Simulation summary

compound & space group & case & functional & remark & result \\
\hline
additional Ar atom in a-Ti$_{35}$Al$_{15}$N$_{50}$ & - & avg. over cells, w/o ZPE & PBEsol on rescaled r²SCAN geometries & not checked against measurements; a site's energy may be too low, if the glass itself settled; a cell of the glass isn't fully settled; a most stable site has a host atom moved to another place, and a lower one may have been missed; the glass itself settled at a site, which makes this unsure; a learned potential made the glass & E$_{sol}$ per atom at the most stable site, Ar gas reference 2.02 eV \\
p(2×2)-O on Ir(111) at a quarter monolayer in fcc hollows & - & band of the symmetric C-H stretch of CH2 bonded to C and Ir (one mode per cell) at the reacting site after the step Pt(MeCp)Me3 → C9H15Pt* + H* (Pt(MeCp)Me3 dissociates at a C-H bond of the ring's methyl), 1.0 nm² per periodic cell & PBEsol & not checked against measurements; the product may have lower forms & out-of-plane IR intensity per cell 0.2 km/mol \\
wurtzite aluminium nitride & P6$_3$mc & (Ge$_\text{Al}$ + Zr$_\text{Al}$) complex, charge +1, spin 1/2, about Cs symmetry, nucleus: Al with 4 N at 1.85 to 1.90 Å, 3.2 Å from the atom with the most spin, mean of 2 alike & HSE06 & this charge is never the stable one; the isotropic part lacks core polarization & isotropic component of the aluminum-27 hyperfine interaction 11.1 MHz; b(²⁷Al) = (A$_∥$ − A$_{iso}$)/2 1.00 MHz \\
H at an interstitial site in amorphous In-Sn-Zn oxide (In:Sn:Zn = 1:1:1 at. ratio) & - & structure 4, 150 atoms per cell & HSE06 & a learned potential made the glass; the activation energy is too high, to judge by measurements on In-Ga-Zn oxides & migration energy for long-range transport measured from the global-minimum site, charge state +1 1.29 eV \\
Al$_8$SbAs$_7$ & F$\bar{4}$3m & Ni$_\text{Al}$, ordered-alloy host, Wyckoff position 16e, coordinated by 3 As and 1 Sb (mean bond length 2.49 Å), growth limit most favourable to the defect, Δμ(Ni) = -0.8 eV, Δμ(Al) = -0.54 eV vs. the elemental phases & r²SCAN with HSE06 band edges & not checked against measurements & charge-state +1 formation energy (E$_F$ at the VB maximum) 2.20 eV; charge-state 0 formation energy (E$_F$ at the VB maximum) 2.33 eV; charge-state -1 formation energy (E$_F$ at the VB maximum) 3.09 eV; charge-state -2 formation energy (E$_F$ at the VB maximum) 4.91 eV; formation energy ΔE$_f$ with the Fermi level at the center of the bandgap 2.26 eV \\
reaction TiCpCl3* → TiCl3* + (Cp)* on Si-terminated C54-TiSi2(111) precovered with 7.3 CH3 per nm² & - & slab cell with a surface area of 1.36 nm² & harmonic transition-state theory on RPBE//rev-vdW-DF2 & the surface itself rearranges; counts from the reactant's rearranged layer; the top may be too high, as its layer is in a higher form than the reactant's; may include a further rebuilding of the surface; only an estimate, as no saddle converged; may be too fast, as any rise to the separated fragments isn't counted & log10 γ (reaction probability per gas-phase collision with the surface, no blocking by the layer, 300 °C) -38.1 \\
monoclinic HfO2 & P21/c & C on O's site next to Y on Hf's site, charge +2, at a 3-fold site of O, C1 symmetry, atom: the defect's C, with 2 O, 2 Hf and 1 Y as neighbours & r²SCAN & - & single-atom spring constant k$_{max}$ along the stiffest direction with all other atoms clamped 34.3 eV/Å²; on-site force constant along the intermediate principal axis (all other atoms fixed) 25.0 eV/Å²; minimum principal value of the onsite force-constant tensor Φ$_{ii}$ (all other atoms clamped) 9.69 eV/Å² \\
4H-SiC & P63mc & Ca on Si's site, 4H polytype, charge +1, spin 3/2, on the quasi-cubic site of Si, about Cs symmetry, nucleus: Si with 4 C at 1.83 to 1.89 Å, 3.85 Å from the atom with the most spin, mean of 4 alike & PBEsol on HSE06 geometries & a state with opposed spins is lower; the ground state is unsure; the isotropic part lacks core polarization & isotropic part of the ²⁹Si hyperfine tensor 5.18 MHz; anisotropic ²⁹Si hyperfine constant b (A∥ = a + 2b) -0.25 MHz \\
the second intermediate in the aqueous cleavage of the Si-Ge bond of SiH(GeH3)2-GeH3 (a cluster model of SiGe) by NH2O⁻ & - & 3 further explicit waters, etchant at 1 mol/L, associative path; at this point: with the bond broken and a new group on the center & ωB97M-V/SMD//B3LYP-D4 & - & Wiberg bond index of the Si–Ge bond to the leaving group 0.22; IAO-derived charge of the silicon center 0.67 e; partial charge on the leaving germanium from intrinsic atomic orbital analysis -0.33 e; Wiberg bond order of the new Si–O bond 0.61 \\
N vacancy near the interface of SiO2 on Si3N4 (model 2) & - & within a-Si$_3$N$_4$, 2.2 Å beyond interface 2, first shell of 3 Si & TASK & one site in one model; a metastable level in HSE06; the same calculation in HSE06 missed its lab check & trap energy E$_T$ − E$_V$ for the +1/0 transition, with respect to the a-Si$_3$N$_4$ valence band 2.66 eV; trap energy E$_T$ − E$_V$ for the 0/-1 transition, with respect to the a-Si$_3$N$_4$ valence band 2.28 eV \\
oxidation of the Ge–H bond in the SiGe cluster model Ge(GeH$_3$)(SiH$_3$)$_2$–H by H$_2$O$_2$ in aqueous solution & - & oxidation by a one-step mechanism, 1 mol dm⁻³ etchant, 3 explicit water molecules added & ωB97M-V/SMD//B3LYP-D4 & this method missed its lab check; probably too high, as this functional overestimates saddles with a long O-O bond & electronic energy of the transition state relative to the separated reactants (Ge-O forms, H-O forms, Ge-H breaks, O-O breaks and H transfer) 114.1 kJ/mol \\
Ir(acac)(COD) + BCl$_3$ → Ir(COD)Cl + BCl$_2$OC(CH$_3$)(CHC(CH$_3$)(O)) (gas phase) & - & acac: acetylacetonate, cod: 1,5-cyclooctadiene & PW6B95-D3(BJ)//ωB97X-D3(BJ) & not checked against measurements & enthalpy of the singlet transition state for step 2 of 2 relative to the separated reactants at 298 K -31.6 kJ mol⁻¹ \\
bare Ta(110) slab & - & W atom (in F4W; bonded to 4 F, and to Ta of the surface) of reacted WF6 (split into F4W (on Ta) and 2 × F (on Ta)), adsorbed at a surface density of 0.81 × 10¹⁴ per cm² & PBEsol ΔSCF on r²SCAN+rVV10 geometries & not checked against measurements; other products may be lower; less sure for a transition metal in a compound & W 4f7/2 BE shift from W with 6 bonded F neighbors in WF$_6$ vapor (WF of the adsorbate-free surface added) -7.96 eV \\
niobium monoarsenide & I4$_1$md & isolated 1.13 nm thick (112) slab, thickness: 10 atomic layers, termination: asymmetric (Nb on top), adsorbate: H (ordered, top side only), coverage: 3.2 atoms/nm² & r²SCAN & magnetic here, unlike the bulk, perhaps spuriously; functionals differ widely on its moments & DOS(E$_F$) normalised by the number of atoms in the conductor 0.184 states/(eV atom) \\
gaseous IrHCl2 & - & name: dichlorohydridoiridium & binary-encounter-Bethe (BEB) theory on G0W0 levels//ωB97X-D3(BJ) & not checked against measurements & total electron-impact ionization cross section at 10 eV 0.0316 Å²; total electron-impact ionization cross section at 12 eV 0.533 Å²; total electron-impact ionization cross section at 15 eV 2.29 Å²; total electron-impact ionization cross section at 20 eV 5.63 Å²; total electron-impact ionization cross section at 30 eV 9.83 Å²; total electron-impact ionization cross section at 50 eV 13.0 Å² \\
amorphous SiO2 with 4.1 OH per nm² & - & band of the O-H stretch of weakly hydrogen-bonded OH bonded to Si (one mode per cell) at the reacting site after the step O-H* + O-MoOCl3* → (O)2MoOCl2* + HCl (earlier: MoOCl4 binds at O-H and loses Cl as HCl), 1.5 nm² cell & r²SCAN+rVV10 & not checked against measurements; one small patch, and a learned potential made the glass; the product may have lower forms & out-of-plane IR intensity per cell 3.3 km/mol \\
the reaction SiH2Cl2* → SiHCl2* + H* on Si-terminated Mo3Si(110) precovered with 3.7 N(CH3)2 per nm² & - & 1.35 nm² cell & RPBE//rev-vdW-DF2 & not checked against measurements; the layer rearranges into a higher form than its reference, and a lower one may exist; the search may have missed a lower arrangement of the layer & energy change of the surface reaction, each species adsorbed on its own 0.58 eV \\
rutile TiO$_2$ with 1 Ti replaced by Mg and 1 oxygen vacancy in a supercell of 8 formula units & - & film orientation: (101), in-plane lattice: clamped to MoO$_2$, space group: P1, configuration: lowest in energy found, axes: ideal rutile cell & PBEsol & not checked against measurements; for one orientation of the dopants; the film keeps a shear from its dopants' order & cell length a 4.627 Å; cell length b 4.846 Å; lattice constant c 2.944 Å \\
the aqueous cleavage of the Si-Ge bond of Si(GeH3)(OH)2-GeH3 (a cluster model of SiGe) by HF2⁻ & - & 6 further explicit waters, etchant at 1 mol/L, associative path & B3LYP-D4/C-PCM & this method missed its lab check; ωB97M-V's barriers for Ge and SiGe are far above those from measured etch rates & ΔG at 25 °C from the lower to the upper of the two points defining the ωB97M-V barrier 48.2 kJ mol⁻¹ \\
elementary step Si$_2$H$_6$(ads) + Br(ads) → SiH$_3$SiH$_2$(ads) + HBr(ads) on tetragonal MoSi$_2$(112) (Si termination) precovered with 6.5 Br nm⁻² & - & slab cell with a surface area of 1.24 nm² & optB88-vdW//rev-vdW-DF2 & the same calculation in rev-vdW-DF2 missed its lab check on clean surfaces' barriers; the surface itself rearranges; the layer rearranges into a higher form than its reference, and a lower one may exist; the layer has a lower arrangement that the search missed; the barrier may be too high, as the path starts above the reactants' lowest state & reverse activation energy relative to the separately adsorbed products 1.32 eV \\
clean (10$\bar{1}$0) face of beta-Si$_3$N$_4$ & - & etch step HF(g) → F (on 1 Si) + H (on 1 N), with the surface's N-Si parted (HF splitting its H-F bond, starting over Si and N), A$_{cell}$ = 1.32 nm² & rev-vdW-DF2//r²SCAN+rVV10 & not checked against measurements & activation barrier relative to the adsorbed reactants 0.07 eV; transition state energy E$_{TS}$ referenced to the free reactants -0.53 eV; reverse activation energy 1.95 eV \\
beta-Ga2O3 & C2/m & Hf on Ga's site next to a vacancy of O, on the Ga site with 6 O neighbours at a mean 2.00 Å and the O site with 3 Ga neighbours at a mean 1.87 Å, net spin 1 μB at charge +2 and 0 μB at charge +1, in a metastable form at charge +2 & HISS & one charge is never the lowest (negative U); the pair isn't bound at some charges; the host also self-traps holes; such values missed their lab check & vertical emission energy for radiative hole capture at charge state +1 0.73 eV; vertical optical ionization energy, hole to the valence band, initial charge state +2 3.83 eV \\
third transition state in the aqueous cleavage of the Ge-O bond of Ge(OH)3-OSiH3 (a cluster model of SiGe's oxide) by HF & - & 4 further explicit waters, etchant at 1 mol/L, associative path; at this point: Ge-O breaks & B3LYP-D4/C-PCM & - & r(Ge–O_leaving) 2.612 Å; magnitude of the imaginary frequency ν‡ 43 1/cm \\
SiO$_2$/Si(001) interface (model 3) & - & Si dangling bond (backed by three Si, a centre of the Pb family) near the interface, 0.9 Å into the Si from interface 1, total charge 0, reaction: Si-H + HF → Si-F + H2 & r²SCAN + harmonic transition-state theory & one path at one site in one model; only H's modes are counted; no tunnelling; not checked against measurements & H/D KIE for the forward step at 125 °C 3.4; H/D KIE for the forward step at 400 °C 2.3 \\